With ωB97M-V without VV10//ωB97X-D3(BJ), we obtain for gaseous MoCpBr2 (name: dibromo(cyclopentadienyl)molybdenum) (remark: not checked against measurements) a mean static electronic polarizability of 20.3 Å³.

Calculations on SiBr$_4$(ads) on Mo$_5$Si$_3$(110) with Si termination with detailed balance with unit sticking on rev-vdW-DF2 (remark: this method missed its lab check on binding energies) yield a log10 of the desorption rate constant in s⁻¹ (200 °C) of 11.9, a log10 of the desorption rate constant in s⁻¹ (300 °C) of 12.6 and a log10 of the desorption rate constant in s⁻¹ (400 °C) of 13.1.

With r2SCAN, we obtain for O at the (21$\bar{3}$1) TB in hcp Ru (one impurity atom per 0.93 nm²) (remark: not checked against measurements; the host has moments that may be an artifact) a free-surface segregation energy from an interstitial site in bulk Ru (negative if bound) (solute left where the cleavage finds it) of -4.34 eV.

With r2SCAN+rVV10, we obtain for single Al adatom on freestanding single-layer h-BN with an N-centred tetravacancy (central N and its three neighbours removed) (adsorption site, 68-atom periodic sheet) a highest filled level relative to the vacuum (on the atom's side) of -6.05 eV and a lowest empty level relative to the vacuum (on the atom's side) of -4.95 eV.

With r2SCAN+rVV10, we obtain for the band of the Si-Cl stretch of Cl bonded to Si (one mode per cell) at the reacting site before the step SiH2Cl* → SiH* + HCl(g) (at two bonded surface atoms (Ge-SiH2Cl and Ge-H)) on Si(110) covered with hydrogen except at the reacting site (1.3 nm² supercell) a harmonic wavenumber of 531 cm-1 and a harmonic wavenumber with D in place of H of 520 cm-1.

With r2SCAN, we obtain for a Ga atom (bonded to 4 O; 1.70 Å from the defect) at an O vacancy (charge 0; the missing O was bonded to 2 Ga and 1 Zn; nearest metals Ga at 1.6 Å, Zn at 1.6 Å, Ga at 1.7 Å, Zn at 3.1 Å and In at 3.3 Å) in InGaZnO$_4$ in the amorphous state (remark: not checked against measurements; a learned potential made the glass; with the core hole its sign may differ) an initial-state Ga 1s binding-energy shift (relative to its element's mean in the defect-free film) of 0.55 eV and an initial-state Ga 1s binding-energy shift (relative to the same atom without the defect) of 0.46 eV.

With scalar-relativistic LDA, we obtain for an isolated pair of neutral Ne and Ba atoms (lowest electronic state found, classical scattering by the repulsive part of the potential, by centre-of-mass energy) (remark: not checked against measurements; the basis may hold a barely bound electron too tightly) a momentum-transfer cross section (at 3000 eV) of 0.496 Å².

Calculations on CHCHO adsorbed on Ni(111) with rev-vdW-DF2 (remark: this method missed its lab check) yield a formation energy (against CH4(g), H2O(g) and H2(g)) of 2.38 eV.

With HSE06, we obtain for Cu replacing Li in ferroelectric LiNbO$_3$ [R3c, no. 161] (remark: this method missed its lab check on levels) a zero phonon line (hole capture at charge 0) of 3.20 eV, a relaxation energy (hole capture at charge 0) of 1.38 eV, a mean phonon energy (hole capture at charge 0) of 52 meV, a lower bound on the Huang Rhys factor (hole capture at charge 0) of 26.8, a classical barrier to nonradiative capture (hole capture at charge 0) of 0.59 eV and an emission peak if radiative (hole capture at charge 0) of 1.81 eV.

With harmonic transition-state theory on rev-vdW-DF2, we obtain for *C$_2$H$_5$ → *C$_2$H$_4$ + *H on Mo$_3$Si(110) (Si-terminated) (remark: this method missed its lab check on barriers) a log10 of the forward rate constant in s⁻¹ (200 °C) of 1.4, a log10 of the forward rate constant in s⁻¹ (300 °C) of 3.3, a log10 of the forward rate constant in s⁻¹ (400 °C) of 4.6 and a log10 of the backward rate constant in s⁻¹ (300 °C, per site at unit coverages) of 9.4.

Calculations on atomic O adsorbed on Al/Ni-terminated NiAl(110) with RPBE//rev-vdW-DF2 (remark: the same calculation in rev-vdW-DF2 missed its lab check) yield a formation energy (against H2O(g) and H2(g)) of -0.35 eV.

Calculations on polar orthorhombic (Pca21) ZrO2 with Cd on 3.12% of the cation sites and compensating vacancies on 1.56% of the O sites (stress-free, one quasi-random Zr31CdO63 cell, lowest unconstrained path found for polarization reversal in 32 formula units) with r2SCAN+rVV10 (remark: not checked against measurements) yield a switching barrier of 28.4 meV per formula unit.

Calculations on the gas-phase reaction Bi(OEt)3 + NH3 → Bi(NH2)(OEt)2 + EtOH with ωB97M-V//PBE0-D3(BJ) (remark: not checked against measurements) yield a reaction enthalpy at 298 K of 35.8 kJ/mol, a Gibbs energy of reaction at 298 K and 1 bar of 28 kJ/mol, a Gibbs energy of reaction at 500 K and 1 bar of 21 kJ/mol and a Gibbs energy of reaction at 700 K and 1 bar of 13 kJ/mol.

Calculations on the loss of SiH$_3$ from AlH$_2$(SiH$_3$) to give AlH$_2$ in the gas phase with r2SCAN-D4//ωB97X-D3(BJ) (remark: not checked against measurements) yield a bond dissociation energy at 0 K of 2.74 eV.

With HSE06-D3(BJ)//r2SCAN+rVV10 with a CCSD(T) cluster correction, we obtain for the etch step (*O)3SiF + HCl(g) + H2O(g) → (*O)2SiClF + *OH + H2O(g) (HCl breaking the Si-O back bond, with H2O as the proton's relay) on SiO$_2$(101) surface in the α-cristobalite phase with a silanol number of 4.9 OH/nm² (single silanols) (1.63 nm² supercell) (remark: r2SCAN+rVV10 missed its lab check on barriers; a better way to the gas may need less; a lower adsorbed state, with the proton already passed, may exist) an overall barrier (largest rise from any state to a later one, desorption included) of 1.79 eV.

Calculations on the gas-phase dissociation Sn(vinyl)4⁺ → Sn(vinyl)3 + C2H3⁺ with ωB97M-V//ωB97X-D3(BJ) (remark: not checked against measurements) yield a dissociation energy at 0 K of 3.14 eV.

With HSE06, we obtain for charge-compensated La-doped tetragonal ZrO$_2$ (P42/nmc) with La on 12.5% of cation sites and vacancies on 3.12% of O sites (stress-free, Zr$_{28}$La$_4$O$_{62}$ SQS supercell, one configuration) (remark: not checked against measurements; the tetragonal cell is distorted, and is tetragonal only on average) a calculated band gap (counting any defect levels) of 5.4 eV.

With HSE06, we obtain for AsNbNi [Pnma, no. 62] (r²SCAN geometry, b < a < c setting) a ballistic conductance per area (across the (111) plane) of 0.140 ×10¹⁵ S/m².

With ωB97M-V//ωB97X-D3(BJ), we obtain for the gas-phase dissociative electron attachment e⁻ + Hf(SMe)4 → Hf(SMe)3 + SMe⁻ (remark: not checked against measurements) a thermochemical threshold energy at 0 K of 2.20 eV.

Calculations on F$_2$ on clean anatase TiO$_2$(101) (coverage 0.86 per nm², reacted: split into 2 × F (on Ti), 1 F-F bond opened) with ωB97M-V//r2SCAN+rVV10 (remark: not checked against measurements; other products may be lower) yield a reactive adsorption energy from the gas (negative if exothermic) of -3.40 eV.

With rev-vdW-DF2//r2SCAN+rVV10, we obtain for (cyclopentadienyl)tris(dimethylamido)hafnium adsorbed on a full inhibitor layer of methanesulfonic acid (bound by MeSO3H + OH* → CH3SO3* + H2O; 4.2 per nm²), less one molecule per cell, on a-HfO$_2$ slab with 6.7 surface OH per nm² (1.19 nm² surface unit cell) (remark: not checked against measurements; one patch of a glass that a learned potential made; the reference layer relaxed to a lower form) a molecular adsorption energy (negative if bound) of -0.74 eV.

Calculations on wurtzite GaN with In on 8.33% of the cation sites ((0001) film at +1% biaxial strain, one quasi-random Ga44In4N48 cell, single domain) with PBEsol (remark: not checked against measurements) yield an elastic constant C11 of 312 GPa, an elastic constant C12 of 112 GPa, an elastic constant C13 of 89 GPa, an elastic constant C33 of 343 GPa and an elastic constant C44 of 88 GPa.

Calculations on Co(CH$_3$C(O)CHC(CH$_2$)O)* → Co* + CH$_3$C(O)CHC(CH$_2$)O* on the Si-terminated CoSi$_2$(111) surface with harmonic transition-state theory on r2SCAN+rVV10//rev-vdW-DF2 (remark: the same calculation in rev-vdW-DF2 missed its lab check on barriers; the saddle has no imaginary mode on a rigid slab; the surface itself rearranges; the barrier may be too low, as DFT didn't follow the whole path) yield a log10 of the forward rate constant in s⁻¹ (200 °C) of 2.6, a log10 of the forward rate constant in s⁻¹ (300 °C) of 4.2, a log10 of the forward rate constant in s⁻¹ (400 °C) of 5.3 and a log10 of the backward rate constant in s⁻¹ (300 °C, per site at unit coverages) of 2.7.

Calculations on absorbed moisture (a single H2O, molecular or as two -OH groups) in amorphous indium-gallium-zinc oxide with a metal atom ratio of 10:1:1 (at a site beside a void where it rests at charge 0 as two hydroxyls, with O bonded to In at 2.12 Å, In at 2.29 Å, In at 2.30 Å, and O bonded to In at 2.09 Å, In at 2.14 Å, Fermi level at the conduction band minimum, against water vapour) with HISS (remark: a learned potential made the glass; not checked against measurements, and a related check on crystals missed; without dispersion; one site in one model) yield a formation energy (charge 0) of -1.13 eV.